First-principles data

Formula	System	Theory	Remark	Result
SiO2 (amorphous, surface OH: 4.1 nm⁻²)	band of the C-H stretch of CH3 bonded to N (2 modes per cell) at the reacting site before the step O-H* + O-SiMe2(NMe2)* → (O)2SiMe2* + HNMe2 (earlier: SiMe2(NMe2)2 binds at O-H and loses NMe2 as HNMe2), 1.5 nm² cell	r2SCAN+rVV10	one small patch, and a learned potential made the glass	mean bond distance of the stretching bonds 1.095 Å; Cartesian harmonic force constant k coupling the two atoms along their bond 29.2 eV/Å²
hydroxylated monoclinic HfO2(-111), with 2.3 terminal OH and 2.3 bridging OH per nm²	band of the antisymmetric C-H stretch of CH3 bonded to Si (6 modes per cell) at the reacting site after the step O-H* + SiMe3(NMe2) → O-SiMe3* + HNMe2, 1.3 nm² cell	DFT (PBEsol)	the product may have lower forms	mean bond distance of the stretching bonds 1.105 Å
H/Si(001)-(2×1) (fully covered apart from the reacting sites)	band of the symmetric Si-B stretch of BH2 bonded to two Si (mixed with the motion of the slab's own bonds; one mode per cell) at the reacting site after the step B2H6(g) → BH3* + BH3(g) (at the two atoms of one dimer (bare Si and bare Si)), 2.4 nm² cell	DFT (PBEsol)	the product may have lower forms	mean bond distance of the stretching bonds 2.059 Å
β-Si3N4(0001) with 6.0 NH2/nm² and 6.0 NH/nm²	band of the antisymmetric Mo-Cl stretch of Cl bonded to Mo (mixed with the skeletal bend at Mo bonded to four Cl and N; one mode per cell) at the reacting site before the step N-MoCl4* + NH3 → N-MoCl3(NH2)* + HCl (earlier: MoCl5 binds at N-H and loses Cl as HCl; one surface proton had also moved), 1.5 nm² cell	DFT (PBEsol)	-	mean bond distance of the stretching bonds 2.324 Å